Fe19 O48 Si12 [P1̄, triclinic]
functional: r2SCAN+U
net moment: 0.03 μB/atom

Ga1 La2 Zn2 [C2/m, monoclinic]
functional: DFT (r2SCAN)
net moment: 0.12 μB/atom

CrRh3Zn2 [Cmmm]
functional: DFT (r2SCAN)
net moment: 0.00 μB/atom

B3 Mn5 [I4/mcm, tetragonal]
functional: DFT (r2SCAN)
net moment: 1.08 μB/atom

Ba5 Br2 O9 Ru2 [P6₃/mmc, hexagonal]
functional: DFT (r2SCAN)
net moment: 0.00 μB/atom

Nb1 Ni14 V1 [P4/mmm, tetragonal]
functional: DFT (r2SCAN)
net moment: 0.29 μB/atom

Ba2Sr [Immm]
functional: DFT (r2SCAN)
net moment: 0.03 μB/atom

Y3Fe8Ni [R-3m]
functional: DFT (r2SCAN)
net moment: 1.53 μB/atom